First-principles data

r2SCAN+rVV10 predicts that an adatom of Ti on free-standing monolayer TiS3 (remark: depends on the cell's size; the same atoms are lower as another defect; such values missed their lab check) has a transition level above valence band (+1/0) of 0.21 eV, a transition level below conduction band (+1/0) of 0.31 eV and a transition level relative to the vacuum level (+1/0) of -5.38 eV.

r2SCAN ΔSCF on r2SCAN+rVV10 geometries gives a C atom (bonded to 3 H and C; one of 3 alike) of intact adsorbed NEt3 on pristine cobalt (0001) substrate (coverage 1.19 per nm²) (remark: not checked against measurements) an initial-state part of the C 1s shift (relative to C bonded to 3 H and C in gaseous NEt3, after adding the adsorbate-free surface's work function) of 1.67 eV.

r2SCAN+rVV10 predicts that a Cl atom (bonded to Sn, and to Hf of the surface; Cl-Sn 2.37 Å, Cl-surface Hf 2.92 Å) of intact adsorbed SnCl4 on hydroxyl-covered monoclinic HfO2(-111) with OH densities of 2.3 nm⁻² (terminal) and 2.3 nm⁻² (bridging) (coverage 0.76 per nm²) (remark: a bond of the surface opens) has a height above the adsorbate-free surface's top heavy atom of 1.0 Å.

rev-vdW-DF2 predicts that a bilayer of GaSe-type Ga2SeTe (Te-Ga-Ga-Se from the bottom) on ZrSe2 in AbC BaaB stacking (sites lettered from the bottom, anions in capitals, strained to a common lattice) (remark: not checked against measurements; rough, as the gap is nearly or fully closed) has a valence band maximum relative to the vacuum above of -5.297 eV and a conduction band minimum relative to the vacuum above of -5.315 eV.

transition-state theory on PBEsol with r2SCAN+rVV10's prefactor gives H/Zn(0001) (single adatom) (remark: the same calculation in r2SCAN+rVV10 missed its lab check on barriers; only a scale, as the barrier is under 3 kT) a rate per path of hopping in the easiest direction (25 °C) of 7.8e+11 s⁻¹, a rate per path of hopping in the easiest direction (100 °C) of 1.2e+12 s⁻¹, a rate per path of hopping in the easiest direction (250 °C) of 2e+12 s⁻¹ and a rate per path of hopping in the easiest direction (400 °C) of 2.7e+12 s⁻¹.

PBEsol predicts that a single Co adatom on a coherently strained Ni bilayer on a substrate of Cu(111) (remark: the added element's arrangement is assumed) has a distance to the nearest Ni atom (at its lowest site) of 2.20 Å, a height above the clean surface's outermost atom (at its lowest site) of 1.55 Å, a Bader charge (at its lowest site) of 0.18 e, a magnitude of its Hirshfeld spin moment (at its lowest site) of 2.16 μB and an energy in the hcp hollow less that in the fcc hollow of -0.067 eV.

PBEsol on r2SCAN geometries predicts that dissolved Ir in MoP (P-6m2) (rich limits set by the pure elements or spontaneous vacancies, ignoring other compounds) (remark: the same calculation in r2SCAN missed its lab check; this route is in doubt) has an equilibrium activation energy of diffusion by Mo vacancies, from its most stable site (Mo-rich) of 6.17 eV, an equilibrium activation energy of diffusion by P vacancies, from its most stable site (Mo-rich) of 3.95 eV, an equilibrium activation energy of diffusion by Mo vacancies, from its most stable site (P-rich) of 4.65 eV and an equilibrium activation energy of diffusion by P vacancies, from its most stable site (P-rich) of 8.52 eV.

r2SCAN on HSE06 geometries predicts that the La_{Zr}-N_{O} complex in zircon-type ZrSiO4 (charge 0, spin 1, about Cs symmetry, nucleus: O with 1 Si at 1.58 Å, 1 Zr at 2.15 Å and 1 La at 2.47 Å, 2.67 Å from the atom with the most spin) (remark: the ground state is unsure; in a test radical the isotropic part was over 25% off the all-electron value) has an isotropic ¹⁷O hyperfine coupling a of -1.42 MHz and an axial ¹⁷O hyperfine coupling b (A∥ = a + 2b) of -2.00 MHz.

transition-state theory with Eckart tunneling on r2SCAN-D4//ωB97X-D3(BJ) predicts that the vapor-phase conversion of MoH(O)2Cl and AlH3 into MoH2(O)2 and AlH2Cl by exchange of ligands (remark: not checked against measurements; in ωB97M-V at 300 °C it's limited by collisions, so only an upper bound; one step's saddle wasn't found in DFT; overstated, as the saddle lies below the reactants; the pair may be trapped as a complex) has a log10 of the rate constant in cm³ molecule⁻¹ s⁻¹ (100 °C, high-pressure limit) of -9.4, a log10 of the rate constant in cm³ molecule⁻¹ s⁻¹ (200 °C, high-pressure limit) of -9.3, a log10 of the rate constant in cm³ molecule⁻¹ s⁻¹ (300 °C, high-pressure limit) of -9.3 and a log10 of the rate constant in cm³ molecule⁻¹ s⁻¹ (400 °C, high-pressure limit) of -9.3.

HISS predicts that Ti_{Zn} in zinc-blende ZnSe (net spin 0 μB at charge +2 and 1 μB at charge +1) (remark: this method missed its lab check) has a transition level above valence band (+2/+1) of 0.07 eV and a transition level below conduction band (+2/+1) of 2.79 eV.

r2SCAN predicts that an extra La atom in amorphous HfSiO4 (charge +1, mean over cells' lowest sites) (remark: a learned potential made the glass; charge or spin leaves the guest in some cells) has a Bader charge of La of 2.18 e and a net spin moment of 0.0 μB.

PBEsol on r2SCAN geometries predicts that an extra Pt atom in hydrogenated amorphous silicon carbonitride (SiCN:H) with 39% H (mean over cells' lowest sites) (remark: not checked against measurements; the glass is a bond-switching model; charge or spin leaves the guest in some cells; inside a band) has a transition level above valence band (+3/+2) of -1.20 eV.